Task: estimate the r²SCAN+rVV10 result for Am$_{2}$Se$_{2}$S (Cmcm, no. 63).
Answer: magnetic moment 2.40 μ_B/atom

Q: What does r2SCAN meta-GGA give for Fe$_{14}$Y$_{2}$B (P4$_{2}$/mnm, no. 136)?
A: The magnetic moment is 1.95 μ_B/atom.
When Fe14Y2B (P42/mnm) is measured, the saturation moment per atom is 1.8 μB.

Task: estimate the r²SCAN+U result for GeVO$_{5}$P (P$\bar{1}$, no. 2).
Answer: magnetic moment 0.00 μ_B/atom

Q: What does r²SCAN+U give for Mo$_{2}$PaSrO$_{8}$ (I$\bar{4}$, no. 82)?
A: The magnetic moment is 0.25 μ_B/atom.

Task: estimate the r²SCAN+rVV10 result for OsY$_{6}$SrBr$_{12}$ (R$\bar{3}$, no. 148).
Answer: magnetic moment 0.10 μ_B/atom

Task: estimate the r2SCAN meta-GGA result for ZnV$_{2}$Ti$_{3}$ (P4/mmm, no. 123).
Answer: magnetic moment 0.00 μ_B/atom

Task: estimate the r2SCAN meta-GGA result for Y3Cr2N6 (C2/m).
Answer: magnetic moment 0.00 μ_B/atom

Task: estimate the r2SCAN meta-GGA result for Fe$_{8}$Mn$_{4}$Y (I4/mmm, no. 139).
Answer: magnetic moment 0.00 μ_B/atom